Simulation summary

- MnMoO4 [#15]: rVV10 (remark: not the ground state) compression modulus 60 GPa